TM gives Sc3Sb2Se (P-3m1) a volume of 23.1 Å³ per atom.

HSE06+BSE predicts that cubic KTaF₆ (Fm3̄m) has a binding energy of the lowest direct exciton of 4.858 eV, an energy of the lowest bright exciton of 4.546 eV and a refractive index at 589 nm with excitons of 1.396.